Calculated properties

Compound & Space group & System & Method & Result \\
\hline
hexagonal NbTaC$_2$ & P-6m2 & P = 10 GPa & PET-OMAD-S (machine-learned potential) & lowest optical phonon at the zone centre (negative if imaginary) 177.3 cm⁻¹ \\
orthorhombic TiZrSi$_2$ & Pmn2$_1$ & - & DFT (PBE) & density of states within about 0.2 eV of the Fermi level 0.298 states/eV per atom \\
cubic GeNiSi & F-43m & - & PET-OMat-S (machine-learned potential) & shear modulus (Hill average) 29.97 GPa; Young's modulus (Hill average) 83.54 GPa; elastic constant C11 174.6 GPa; elastic constant C12 109.5 GPa; elastic constant C44 28.33 GPa; Poisson's ratio (Hill average) 0.394 \\
trigonal VHf$_2$CN$_2$ & P-3m1 & - & SevenNet-0 (machine-learned potential) & bulk modulus 286 GPa \\